Simulation summary

r2SCAN on HSE06 geometries gives Ga on Sn's site next to Sb on Sn's site in rutile SnO2 in P42/mnm (charge +1, spin 1/2, about Cs symmetry, nucleus: Sn with 6 O at 2.03 to 2.21 Å, 2.21 Å from the atom with the most spin) (remark: the isotropic part lacks core polarization) an isotropic ¹¹⁹Sn hyperfine coupling a of 114 MHz and an axial ¹¹⁹Sn hyperfine coupling b (A∥ = a + 2b) of 5.50 MHz.